Q: What does r2SCAN give for MoP4Ta2W [No. 38]?
A: The unit-cell parameter a is 3.273 Å, the cell length b is 6.490 Å and the unit cell dimension c is 11.36 Å.

Q: What does PBE give for Ti5Te4 [I4/m]?
A: The electronic DOS in a window of about ±0.2 eV centered on the Fermi energy is 0.776 states/eV per atom.

Task: estimate the PBEsol result for Hf3ZrN4 [Cmmm] (under +0.75% of biaxial strain in the (001) plane ({110} on the underlying cubic axes)).
Answer: unit-cell parameter a 6.422 Å, cell length b 9.083 Å and unit cell dimension c 3.169 Å

In experiments on Ta (Im-3m), the shear modulus is 69 GPa (annealed), the Young's modulus is 186 GPa (bulk), the C11 is 267 GPa (bcc), the C12 is 161 GPa (single crystal, 300 K) and the C44 is 81.8 GPa (bcc, single crystal, 300 K, adiabatic).
Q: What does PBEsol give for bcc tantalum metal?
A: The electronic DOS in a window of about ±0.4 eV centered on the Fermi energy is 1.259 states/eV per atom, the polycrystalline shear modulus in the Voigt-Reuss-Hill approximation is 65.78 GPa, the modulus of elasticity (Hill average) is 178.6 GPa, the elastic constant C11 is 284.2 GPa, the elastic constant C12 is 170.2 GPa and the elastic constant C44 is 72.39 GPa.

Q: What does PBE give for the (110) surface plane of aluminium tantalate [No. 109] (4.6 Å thin film)?
A: The mean nearest-neighbour (NN) spacing is 1.849 Å, the slab thickness between the outermost nuclei is 4.255 Å and the separation of the closest pair of atoms is 1.830 Å.

Q: What does WC give for aluminium niobate [No. 36] (remark: doubtful)?
A: The directionally averaged hole effective mass (harmonic mean) is 1.447 m₀.

Measurements on bulk PbS (rocksalt, Fm-3m) find a smallest direct gap of 0.41 eV (300 K, direct).
Task: estimate the HSE06 result for the (110) surface plane of rock-salt lead sulphide (4.2 Å thin film).
Answer: calculated smallest valence-to-conduction band gap at the same k-point 2.617 eV

Q: What does PBE give for Sb substituting for Si (site 3 of 4) in Sn3Si5Ge8 [Pmm2] (1 in 10)?
A: The calculated E_LUMO − E_HOMO is 0.000 eV.